DFT results

Formula	System	Method	Remark	Absolute IR intensity A per cell (E-field perpendicular to the surface) [km/mol]
α-cristobalite SiO2(101) with 4.9 single silanols per nm²	band of the O-H stretch of weakly hydrogen-bonded OH bonded to Si (one mode per cell) at the reacting site after the step Y-O-H* + HfCl4 → Y-O-HfCl3* + HCl (earlier: YCp3 binds at O-H and loses Cp as CpH, then H2O replaces the grafted group's Cp with OH, releasing CpH (twice)), 1.6 nm² cell	rev-vdW-DF2	not checked against measurements; one OH had gained or lost an atom beforehand, which the equation doesn't show; the product may have lower forms	130